With HISS, we obtain for a (110)-oriented tetragonal Zr-Nb-Pd compound Zr$_{2}$NbPd surface in No. 123 (film thickness 7.1 Å) (remark: doubtful: it includes the strain energy of another functional's geometry) a specific surface energy of 2.07 J/m^2.
With r²SCAN, we obtain for the neutral V$_{\mathrm{Al}}$ defect (site 5 of 5) in monoclinic Al$_{5}$As$_{4}$Sb in No. 8 (50-atom supercell, referenced to the pure elements) an energy of formation of 4.08 eV.
With r²SCAN, we obtain for Pt2CoAl3 in P4/mmm a volume of 13.3 Å³ per atom.
Calculations on the (101) surface of TaNb9 in P4/mmm (9.6 Å film) with r²SCAN yield a specific surface energy of 2.50 J/m^2.
With HSE06, we obtain for the Sc$_{\mathrm{Ga}}$ defect in cubic gallium nitride (substitution level 1/16) a computed largest eigenvalue gap in the neighborhood of the Fermi level of 3.171 eV and a computed occupied-unoccupied gap of 3.171 eV. Measurements on undoped GaN (zincblende, F-43m) find a band gap of 3.24 eV (300 K, direct).
With rVV10, we obtain for orthorhombic InSbSe$_{3}$ in No. 36 a min. optical phonon freq. at Γ (imag. as negative) of 27.15 cm⁻¹.
With PBEsol, we obtain for a (100)-oriented perovskite sodium iron trifluoride surface (film thickness 5.7 Å) (remark: doubtful: the result may have an error that comes from the set-up or the analysis) a largest local spin magnetic moment μ$_{spin}$ of 3.360 μ_B.
Calculations on a (0001)-oriented ilmenite-type sodium manganese trichloride surface (film thickness 12.3 Å) with PBEsol+DMFT yield a computed band gap E$_{g}$ of 5.07 eV.
Calculations on In4SSeTe4 in Cm with rVV10 yield an electronic density of states near the Fermi level (within about 0.4 eV) of 0.297 states/eV per atom.
With HSE12s, we obtain for a (110)-oriented tetragonal W-Ir-Pt compound W$_{2}$IrPt surface in No. 123 (film thickness 5.8 Å) (remark: doubtful) an electronic density of states near the Fermi level (within about 0.2 eV) of 0.688 states/eV per atom.
Calculations on a (10$\bar{1}$0)-oriented hexagonal Sr-Au-Ga compound Sr$_{2}$Au$_{3}$Ga$_{6}$ surface in No. 189 (film thickness 6.8 Å) with r²SCAN yield a work function of 3.34 eV.
Calculations on a (001)-oriented orthorhombic potassium arsenide KAs surface in No. 19 (film thickness 5.8 Å) with HISS yield a computed band gap E$_{g}$ of 1.49 eV.